PBEsol predicts that SnWO5 in Pm (applied [001]–[010] shear of +1.5%) has a min. W–1NN distance of 1.800 Å and a distance from tungsten to the furthest atom in its first coordination sphere of 2.045 Å.